DFT results

- Sc3Au5 [P4/mmm, no. 123]: r2SCAN meta-GGA interband imaginary permittivity ε″ at 3 eV 11, interband imaginary permittivity ε″ at 5 eV 11
- Mg3Rh4Si [I4/mmm]: r2SCAN meta-GGA interband imaginary permittivity ε″ at 0.5 eV 25, interband imaginary permittivity ε″ at 0.75 eV 19, interband imaginary permittivity ε″ at 1 eV 18, interband imaginary permittivity ε″ at 1.25 eV 17, interband imaginary permittivity ε″ at 1.5 eV 17, interband imaginary permittivity ε″ at 2 eV 16
- BaPd5Bi2 [Immm]: r2SCAN meta-GGA interband imaginary permittivity ε″ at 3 eV 9.0, interband imaginary permittivity ε″ at 5 eV 6.6
- Rh2CuZn3 [P4/mmm, no. 123]: r2SCAN meta-GGA interband imaginary permittivity ε″ at 0.5 eV 31, interband imaginary permittivity ε″ at 0.75 eV 27, interband imaginary permittivity ε″ at 1 eV 27, interband imaginary permittivity ε″ at 1.25 eV 24, interband imaginary permittivity ε″ at 1.5 eV 21, interband imaginary permittivity ε″ at 2 eV 20
- HfZrGe2 [R-3m, no. 166]: r2SCAN meta-GGA interband imaginary permittivity ε″ at 3 eV 15, interband imaginary permittivity ε″ at 5 eV 11
- Ca4Sb3 [I-43d, no. 220]: r²SCAN+rVV10 interband imaginary permittivity ε″ at 3 eV 13, interband imaginary permittivity ε″ at 5 eV 10
- BiSbTe2 [P3m1, no. 156]: r²SCAN+rVV10 interband imaginary permittivity ε″ at 0.5 eV 5.7, interband imaginary permittivity ε″ at 0.75 eV 4.6, interband imaginary permittivity ε″ at 1 eV 8.0, interband imaginary permittivity ε″ at 1.25 eV 16, interband imaginary permittivity ε″ at 1.5 eV 22, interband imaginary permittivity ε″ at 2 eV 48
- Y3Au2Si4 [C2/m, no. 12]: r2SCAN meta-GGA interband imaginary permittivity ε″ at 0.5 eV 46, interband imaginary permittivity ε″ at 0.75 eV 26, interband imaginary permittivity ε″ at 1 eV 21, interband imaginary permittivity ε″ at 1.25 eV 19, interband imaginary permittivity ε″ at 1.5 eV 17, interband imaginary permittivity ε″ at 2 eV 17
- Hf3Zr2Sb2 [C2/m, no. 12]: r2SCAN meta-GGA interband imaginary permittivity ε″ at 3 eV 13, interband imaginary permittivity ε″ at 5 eV 10
- Rb2Po5 [C2/m, no. 12]: r²SCAN+rVV10 interband imaginary permittivity ε″ at 3 eV 8.8, interband imaginary permittivity ε″ at 5 eV 4.1
- Ba2Ag5Al4Ge [Amm2, no. 38]: r2SCAN meta-GGA interband imaginary permittivity ε″ at 3 eV 15, interband imaginary permittivity ε″ at 5 eV 4.7
- AcNiSbH [P3m1, no. 156]: r2SCAN meta-GGA interband imaginary permittivity ε″ at 3 eV 10, interband imaginary permittivity ε″ at 5 eV 8.2